{"formula": "BH3* → BH2* + H* on Co(0001)", "xc": "harmonic transition-state theory on RPBE//rev-vdW-DF2", "log10 of the forward rate constant in s⁻¹ at 200 °C": 11.3, "log10 of the forward rate constant in s⁻¹ at 300 °C": 11.7, "log10 of the forward rate constant in s⁻¹ at 400 °C": 12.0, "log10 of the site-normalized backward rate constant in s⁻¹ at unit coverages, 300 °C": 10.9, "log10 of the reactive sticking probability at 300 °C": 0.0}
{"formula": "an O vacancy in amorphous InGaZnO4 (cooled at 3 K/ps)", "case": "168-atom sample no. 5, Fermi level at the conduction band minimum, against ½O2", "xc": "DFT (r2SCAN)", "remark": "a learned potential made the glass; not checked against measurements; the neutral vacancy may ionise in a larger cell", "defect formation energy at the lowest-energy site, q = 0 [eV]": 2.77}